HSE predicts that Sn2Te3 [R-3m] (remark: doubtful: it includes the strain energy of another functional's geometry) has a heat of formation of -0.1 eV/atom.